Calculated properties

[r2SCAN+rVV10] triclinic CsTlSiS3 (P-1): 3p orbital population per S atom (occupied states) = 4.8, DOS-weighted average of E − E_VBM over occupied S 3p states = -2.07 eV
[r2SCAN meta-GGA] tetragonal Ca5CuIn4 (P4/mmm): interband contribution to ε2 at 0.5 eV = 46, interband contribution to ε2 at 0.75 eV = 21, interband contribution to ε2 at 1 eV = 13, interband contribution to ε2 at 1.25 eV = 13, interband contribution to ε2 at 1.5 eV = 14, interband contribution to ε2 at 2 eV = 9.7
[r2SCAN meta-GGA] orthorhombic SrLaPt2Ge4 (Amm2): R(450 nm) = 45 %, R(550 nm) = 45 %, R(633 nm) = 46 %, R(650 nm) = 46 %
[r2SCAN meta-GGA] Y2PdPt9 (P4/mmm): optical dielectric constant (real part, 633 nm) = 0.23, imaginary part of the dielectric function at 633 nm = 20